Computed values

## rhombohedral HgZnSSe in R3m
Stillinger-Weber (force field) results
remark: without LO-TO splitting
highest Γ-point phonon frequency: 423 cm^-1

## half-Heusler YNiBi in F-43m, at 2 GPa
PBEsol results
remark: without LO-TO splitting
highest Γ-point phonon frequency: 193 cm^-1

## cubic ZrAgCuSn in F-43m
MACE-MPA-0 (machine-learned potential) results
remark: without LO-TO splitting
highest Γ-point phonon frequency: 149 cm^-1

## orthorhombic Sc3HfN4 in Cmmm
MACE-MPA-0 (machine-learned potential) results
remark: without LO-TO splitting
highest Γ-point phonon frequency: 610 cm^-1